DFT results

| compound | system | functional | remark | result |
|---|---|---|---|---|
| InGaZnO4 in non-crystalline form | reaction Ga-O + H2 → Ga-H + H-O of one molecule with one Ga-O bond, at one 2.13 Å bond picked for a low transition state, with the attacked Ga bonded to 5 O, and the leaving O to 2 Zn, 1 In and 1 Ga at angles of 93°, 121° and 129° to the bond, in the product | r²SCAN+rVV10 | a learned potential made the glass; reducing the cations instead may be far more favourable | distance from the attacked Ga to the leaving O 2.96 Å; distance from the attacked Ga to the molecule's attacking H 1.62 Å; distance from the molecule's attacking H to the transferred H 1.47 Å; distance from the leaving O to the transferred H 1.00 Å |
| Ga2O3 in non-crystalline form | reaction Ga-O + H2O → Ga-OH + H-O of one molecule with one Ga-O bond, molecular precursor state for attack at Ga bonded to 5 O, leaving O bonded to 3 Ga at 103° and 118° to the target bond, a single 1.89 Å bond selected for low TS energy | r²SCAN+rVV10 | a learned potential made the glass; other bonds change too | distance from the attacked Ga to the leaving O 3.25 Å; distance from the attacked Ga to the molecule's O 1.89 Å; distance from the molecule's O to the transferred H 1.10 Å; distance from the leaving O to the transferred H 1.32 Å |